DFT results

Task: estimate the HSE06 on r2SCAN geometries result for an O atom (bonded to 3 In and 1 Ga at 1.89 to 2.35 Å) in a-InGaZnO4 cooled at a rate of 270 × 10¹² K/s (no defects, quench #1) (remark: such values missed their lab check; a learned potential made the glass).
Answer: quadrupole coupling C_Q of ¹⁷O 1.97 MHz